Within r2SCAN+rVV10, the reaction CH3* + H* → CH2* + H2(g) (elimination from an adsorbed fragment; the group's H leaves with the other site's H, and its C atom bonds to that site) at an atom of a step's edge and a top atom bonded to it (C-CH3 and Si-H) on otherwise H-passivated 4H-SiC(0001) surface with bilayer-high steps (lateral cell area of 2.62 nm²) is found to have a H-H distance at the transition state (a bond that the reaction forms) of 0.93 Å, a C-Si distance at the transition state (a bond that the reaction forms) of 2.01 Å, a C-H distance at the transition state (a bond that the reaction breaks) of 1.77 Å, a Si-H distance at the transition state (a bond that the reaction breaks) of 1.81 Å and a lower bound on the transition state's imaginary frequency of 1141 cm-1.
The reaction Si-O + H2 → Si-H + H-O of one molecule with one Si-O bond in HfSiO4 in non-crystalline form (one site picked for a low-lying product, d(Si–O) = 1.6 Å, ∠Si–O–Si = 130°, attacked Si bound to 4 O, leaving O to 2 Si) was studied in PBE0-D3(BJ) on r2SCAN+rVV10 geometries (remark: a learned potential made the glass; the attacked bond doesn't fully break), where its calculated gap of the cell at Γ (at the transition state) equals 6.81 eV and its calculated gap of the cell at Γ (in the product) equals 6.87 eV.